DFT results

1. Si₇C (space group P4̄m2): r²SCAN cell parameter a 3.649 Å, cell length c 10.43 Å, volumetric mass density 2.495 g/cc, mean distance to the closest neighbouring atom 2.217 Å, shortest Si nearest-neighbour distance 2.076 Å, d_max from Si to its first coordination shell 2.307 Å
2. Rh₂Cu (space group I4/mmm): r²SCAN room-temperature resistivity 14.4 uOhm cm
3. RbKNaAs (space group P6₃mc): LDA calculated E_gap 0.27 eV
4. Sc3GaAl3Ge2 (space group P-62m): PBEsol room-temperature resistivity 48.3 uOhm cm
5. In₂Ga₃As₂Sb₃ (space group R3m), ε_biax = +1% in the (101̄0) plane: r²SCAN (101̄0) out-of-plane strain -0.714 %
6. Ta₂O₅ (space group Cmmm), Cmmm starting structure: revTPSS (remark: doubtful: it includes the strain energy of another functional's geometry) formation energy -2.73 eV/atom [expt.: Ta2O5 (phase not stated): formation enthalpy = -2100 kJ/mol (298 K)]
7. Ga₅AsSb₄ (space group Imm2): LDA calculated E_gap 0.00 eV [expt.: GaAs0.2Sb0.8 (alloy, F-43m): band gap = 0.68 eV (polycrystal, 300 K, optical)]
8. VAu (space group P4/nmm), under an applied pressure of 8 GPa: MACE-MPA-0 (machine-learned potential) volume per atom 14.8 Å3/atom
9. Nb₃W₅ (space group Im3̄m): r²SCAN cell parameter a 6.423 Å, volumetric mass density 15.02 g/cc, mean distance to the closest neighbouring atom 2.781 Å
10. OsB (space group I4₁md): r²SCAN (ρλ)_ab 9.697 10⁻¹⁶ Ω m², ρ × λ parallel to the c axis 8.377 10⁻¹⁶ Ω m²
11. MnFeAl (space group Fmm2): PBEsol DOS within ~0.4 eV of EF 1.072 states/eV per atom, spin polarisation in the vicinity of the Fermi level 8.63 %, maximum atom-resolved spin moment 0.291 μ_B
12. Hg₇Cu (space group Fmmm), keeping the Ag₇Cu lattice: PET-OMAD-S (machine-learned potential) frequency of the lowest Γ-point optical mode (negative values denote imaginary frequencies) 20.44 cm^-1
13. NbSiAs (space group P4/nmm), on the lattice of NbSiSb: MS1 DOS within ~0.2 eV of EF 0.248 states/eV per atom
14. Hg₂Zn₃S₂Te₃ (space group R3m): PBEsol elastic constant C44 17.28 GPa, polycrystalline Poisson's ratio ν (Hill average) 0.337, isotropic aggregate VP 3.469 km/s, polycrystalline shear wave velocity 1.721 km/s, Debye temperature from elastic wave velocities 192.2 K
15. Sn5Si2C (space group P3m1), at 2 GPa: HSE06 (remark: without LO-TO splitting) maximum zone-center phonon frequency (no LO-TO splitting) 718 cm^-1
16. HfZrMoPt (space group P4mm): SevenNet-0 (machine-learned potential) formation energy -0.70 eV/atom
17. Pb₃Sn₂S₃Se₂ (space group R3m): MS0 volume per atom 26.7 Å3/atom
18. Ti2NbAlC2 (space group P3m1): PBEsol volume per atom 12.7 Å3/atom
19. BeAuVO₄ (space group I4̄): r²SCAN (remark: doubtful) directionally averaged hole effective mass (harmonic mean) 2.280 m_0
20. HfZrS₃Se (space group Pm), +2% strain along the [001] axis, no transverse cell relaxation: HSE06+D3 calculated E_gap 1.65 eV
21. ScNbO₄ (space group P2₁/c): HSE06+BSE Eb (lowest direct exciton) 0.438 eV, n at 589 nm including e–h interaction 2.381
22. ZnV2O6 (space group C2): PBEsol cell parameter a 9.893 Å, b lattice parameter 3.606 Å, cell length c 6.735 Å, volumetric mass density 3.654 g/cc, mean distance to the closest neighbouring atom 1.733 Å, β (conventional cell) 95.35 degrees
23. Mg₂SiSn (space group I4/mmm): HISS+SOC DOS within ~0.2 eV of EF 0.277 states/eV per atom, average band velocity magnitude at EF 12.69 10⁵ m/s
24. Pb₃Zn₂S₄Te (space group R3m): r²SCAN+rVV10 (remark: doubtful: it includes the strain energy of another functional's geometry) formation energy -0.56 eV/atom